CrPdAs (space group P-62m) by r2SCAN -> mean Bader charge (Cr) 0.93 e, mean Bader charge (Pd) -0.25 e, mean Bader charge (As) -0.68 e